Calculated properties

At the PBE level, wurtzite GaN shows a formation enthalpy of -0.6 eV atom⁻¹. As measured, GaN (P63mc) has a formation enthalpy of -160 kJ/mol, or -0.85 eV/atom.

At the MACE-MPA-0 (machine-learned potential) level, tetragonal Pb2ZnSe3 (I4/mmm) shows a formation enthalpy of -0.5 eV atom⁻¹.

According to PBE, orthorhombic WSeTe (Pnnm) (remark: doubtful: it includes the strain energy of another functional's geometry) has a formation enthalpy of -0.3 eV atom⁻¹.

At the WC level, orthorhombic InSbPAs (Pmm2) shows a formation enthalpy of 0.0 eV atom⁻¹.